First-principles data

## NiSi(111) (MnP type) with an Au(111) overlayer
r²SCAN+rVV10 results
contact angle (CA): 0 °

## monoclinic MgBeS2 (Cm)
r²SCAN results
single-axis rms displacement u_rms (Mg, 298 K): 0.100 angstrom
single-axis rms displacement u_rms (Be, 298 K): 0.097 angstrom
single-axis rms displacement u_rms (S, 298 K): 0.088 angstrom

## rhombohedral LaAlO3 (R-3c), Sr on La's site next to Sr on La's site
HSE06 results
remark: the host may rearrange around Sr_La–Sr_La(+2); shallow levels aren't counted
maximum stable charge: 2 e

## monoclinic Sr3PdIrO6 (C2/c)
r²SCAN results
Ir spin moment magnitude (with SOC): 0.25 μ_B
total spin magnetization with SOC: 0.25 μB per formula unit

## Ca3Au2Pb3 (P-62m)
r²SCAN results
daylight transmission at 10 nm thickness: 41 %

## tetragonal Ga2AsP(001) [zincblende (100)] on cubic GaP(100), lattice match 2
r²SCAN+rVV10 results
interfacial separation energy per unit area: 2.58 J/m2
interface dipole energy: -0.12 eV

## hexagonal CaIn2P2 (P6_3/mmc)
HSE06 + SOC results
intrinsic electrical conductivity divided by the relaxation time at 600 K: 0.00010 ×10¹⁸ per Ω m s
intrinsic electrical conductivity divided by the relaxation time at 900 K: 0.0073 ×10¹⁸ per Ω m s

## monoclinic Sr3Mn2WO9 (C2/c)
r²SCAN+U results
net spin moment: 0.53 μB/atom

## tetragonal La5Ga2Te (I4/mcm)
r²SCAN results
elastic constant C66: 15.5 GPa

## trigonal AgPtAsO6 (P-31c)
r²SCAN results
Néel temperature: 114 K
mean-field transition temperature TMF: 135 K
spin-wave velocity vsw (maximum): 51 km s⁻¹

## tetragonal CuHg2AlS4 (I-4), manganese incorporated on the copper sublattice (MnCu), in the growth environment that most promotes this defect
r²SCAN with HSE06 band edges results
remark: further charges may be stable
E_form at the VBM (q = +1): -0.76 eV

## orthorhombic SrCaPdAu (Amm2)
r²SCAN results
EFG Vzz (Au): 20.7 ×10²¹ V/m²
EFG asymmetry parameter η at the Au site: 0.09
Au quadrupolar coupling magnitude: 274 MHz
highest pure quadrupole resonance frequency of gold: 137 MHz

## a-Sb0.15Se0.51S0.34
r²SCAN+rVV10 results
mean coordination number: 2.161
formation energy per atom: -0.011 eV per atom

## monoclinic Cs2U2TiS6 (C2/m)
HSE06 results
theoretical Eg (direct): 0.62 eV

## monoclinic Y3BiO3 (C2/m)
r²SCAN + SOC results
remark: The undoped crystal's own electrons and holes change the coefficient by 10 μV/K or more up to 10¹⁹ per cm³ at 600 K and up to 10¹⁹ at 900 K, and the second set's often at heavier doping and lower temperature too. Those values hang on the gap, and on giving electrons and holes the same relaxation time. r2SCAN usually makes a gap too narrow. HSE06 gives these bands a gap of 0.70 eV
intrinsic S at T = 300 K along the principal axis with the smallest σ: -8 μV K⁻¹

## Ca4RhAu (C2/c), 197Au Mössbauer spectrum
r²SCAN results
quadrupole splitting ΔEQ of Au: 1.12 mm/s
EFG Vzz (Au): 10.4 ×10²¹ V/m²
EFG asymmetry parameter η at the Au site: 0.35

## orthorhombic BaCaSn (Pnma)
HSE06 + SOC results
intrinsic Seebeck coefficient along the a axis at 900 K: 17 μV K⁻¹

## Cu4CdZnSn2S8 (P-42m)
GW (G0W0@r²SCAN) results
theoretical electronic band gap Eg with SOC included: 0.89 eV

## monoclinic CaP4 (P2_1/c)
r²SCAN results
m*_pol (electron): 1.0 m_0

## monoclinic Y3PO3 (C2/m)
r²SCAN + SOC results
intrinsic S at T = 900 K along the principal axis with the smallest σ: -67 μV K⁻¹

## tetragonal Ca5AuSn4 (P4/mmm)
r²SCAN results
EFG Vzz (Au): 14.2 ×10²¹ V/m²
EFG asymmetry parameter η at the Au site: 0.00
Au quadrupolar coupling magnitude: 188 MHz
highest pure quadrupole resonance frequency of gold: 93.9 MHz

## triclinic Ba3(VO)2(PO4)4 (P-1), lanthanum incorporated on the barium sublattice (La_Ba), 2i site at (0.42, 0.79, 0.41), in equilibrium with the host's decomposition products
r²SCAN with HSE06 band edges results
remark: further charges may be stable
energy of defect formation with the Fermi level at the gap centre: 0.37 eV

## triclinic BaV8O21 (P-1), fluorine incorporated on the oxygen sublattice (F_O), most favourable growth environment for this defect, position 2i, (x, y, z) = (0.32, 0.69, 0.74)
r²SCAN with HSE06 band edges results
remark: further charges may be stable
E_form at the VBM (q = 0): -0.07 eV

## monoclinic MnNi4Ge (C2/m)
r²SCAN + SOC results
magnetocrystalline anisotropy coefficient: 0.31 MJ/m³
magnetic anisotropy energy (MAE): 0.13 meV per magnetic atom